DFT results

compound & symmetry & theory & atomic volume [A^3/atom] \\
\hline
tetragonal Bi$_2$SnCa & No. 123 & PET-OMAD-S (machine-learned potential) & 28.5 \\
monoclinic TaLaBa$_2$O$_6$ & No. 12 & DFT-PBE & 16.6 \\